Simulation summary

We ran HSE06 on the Ta–Al complex (TaHf–AlHf) in HfO$_2$ in Pca2$_1$ (charge -1, spin 1/2, about C1 symmetry, nucleus: Hf with 7 O at 2.03 to 2.29 Å, 3.46 Å from the atom with the most spin) (remark: hardly checked against measurements for such a metal; the electron may be partly the host's own; the isotropic part lacks core polarization) and found that its hafnium-177 hyperfine interaction tensor eigenvalue closest to zero is 8.44 MHz, its ¹⁷⁷Hf A-tensor eigenvalue of intermediate magnitude is 9.01 MHz and its largest-magnitude principal value of the ¹⁷⁷Hf hyperfine tensor is 9.76 MHz.